Calculated properties

With vdW-DF, we obtain for La2V2C3 in C2/m (remark: doubtful: it includes the strain energy of another functional's geometry) a formation energy of -0.45 eV per atom.

Calculations on Zn4AlGaO7 in P6_3/mmc with HSE06 yield a calculated smallest direct gap of 3.035 eV.

Calculations on Ge2S3H2 in R-3 (at 1.5 GPa) with HSE06+D3 yield a lattice constant a of 9.431 Å, a lattice constant c of 21.03 Å, a density of 2.995 g/cm³, a mean distance to the nearest neighbour of 1.813 Å, a shortest distance from H to its first shell of neighbours of 1.510 Å and a longest distance from H to its first shell of neighbours of 1.523 Å.

Calculations on SiSe2 in P-3m1 with HSE06+D3 yield a calculated smallest direct gap of 1.902 eV and a hole mass (harmonic mean over directions) of 0.349 m_e.